Simulation summary

According to r²SCAN+rVV10, As$_2$Se$_3$ (P-3m1, #164) has a net spin moment of 0.00 μB/atom. At the r2SCAN meta-GGA level, NaRhO$_2$ (P6$_3$mc, #186) shows a net spin moment of 0.00 μB/atom. At the r²SCAN+rVV10 level, CaBiO$_2$Br (P2$_1$/m, #11) shows a net spin moment of 0.00 μB/atom. According to r²SCAN+rVV10, Rb3Ta2NCl10 (I4/mmm) has a net spin moment of 0.00 μB/atom. At the r²SCAN+D4 level, NbOF$_2$ (C2, #5) shows a net spin moment of 0.00 μB/atom. According to r2SCAN meta-GGA, Ca$_3$Au$_3$PbAs$_2$ (P-62m, #189) has a net spin moment of 0.00 μB/atom. At the r2SCAN meta-GGA level, LiNb$_3$In$_2$ (P4/mmm, #123) shows a net spin moment of 0.00 μB/atom. According to GGA-PBEsol, Ca$_3$La(BO$_3$)$_3$ (Amm2, #38) has a net spin moment of 0.00 μB/atom. At the r2SCAN meta-GGA level, BiSb$_2$Te (R-3m, #166) shows a net spin moment of 0.00 μB/atom. According to r2SCAN meta-GGA, Ba$_2$MgGa$_3$ (Cm, #8) has a net spin moment of 0.00 μB/atom. At the r²SCAN+rVV10 level, AgTmS$_2$ (I4$_1$md, #109) (remark: 4f moments left out) shows a net spin moment of 0.00 μB/atom. According to r2SCAN meta-GGA, Al2SnTe4 (C2) has a net spin moment of 0.00 μB/atom. At the HSE06 hybrid DFT level, LiNiO2 (P21/c) shows a net spin moment of 0.00 μB/atom. According to r²SCAN+rVV10, SrSiP$_2$ (I-42d, #122) has a net spin moment of 0.00 μB/atom. According to GGA-PBEsol, Li$_6$HgBi (R-3m, #166) has a net spin moment of 0.00 μB/atom. At the r²SCANh level, LaScH$_6$ (R-3, #148) shows a net spin moment of 0.00 μB/atom. At the GGA-PBEsol level, NaAlH$_4$ (I-4, #82) shows a net spin moment of 0.00 μB/atom. According to r²SCAN+rVV10, Ca$_2$SiI$_6$ (R-3, #148) has a net spin moment of 0.00 μB/atom. According to r2SCAN meta-GGA, SrAgSi (P6$_3$/mmc, #194) has a net spin moment of 0.00 μB/atom. At the GGA-PBE level, Ba$_2$Pb (P4/nmm, #129) shows a net spin moment of 0.00 μB/atom. According to GGA-PBE, ScMo$_3$C$_4$ (P-3m1, #164) has a net spin moment of 0.00 μB/atom. At the r²SCAN+rVV10 level, RbEuS4 (P4/nbm) shows a net spin moment of 0.00 μB/atom. According to r2SCAN meta-GGA, PtN2 (Pa-3) has a net spin moment of 0.00 μB/atom. At the HSE06 hybrid DFT level, GaAl3N4 (Pm) shows a net spin moment of 0.00 μB/atom.